Q: What does PBEsol + Boltzmann transport with a constant relaxation time give for ThCr2Si2-type ScCo2Si2 (geometry optimized at the r²SCAN level) (remark: the same calculation in r2SCAN missed its lab check on Hall coefficients for a constant mean free path; a component's sign depends on the scattering that is assumed)?
A: The low-field ordinary Hall constant at 295 K for a field applied along the a direction (positive if hole-like) is 5.47 ×10⁻¹⁰ m³/C, the low-field ordinary Hall coefficient RH at 295 K for B ∥ c is 4.36 ×10⁻¹⁰ m³/C and the direction-averaged ordinary low-field Hall coefficient RH at 295 K (negative for electrons) is 5.10 ×10⁻¹⁰ m³/C.

Q: What does rev-vdW-DF2 give for CF3COOH adsorbed on bare Cu(111) (coverage 1.14 per nm², intact)?
A: The shortest O-Cu bond length between adsorbate and surface is 2.18 angstrom.

Task: estimate the r2SCAN-D4//PBE0-D3(BJ) result for the gas-phase reaction Al(iPr)3 + HF → Al(iPr)2F + C3H8 (remark: not checked against measurements; the reactants first form a complex; the barrier from the reactants' complex may be much higher).
Answer: one-step enthalpic barrier at 298 K, measured from the isolated reactants -41.5 kJ mol⁻¹

Q: What does ωB97X-D3(BJ) give for gaseous Ga(OEt)2⁻ (singlet, anion of: diethoxogallium)?
A: The zero point energy (ZPE) is 3.773 eV.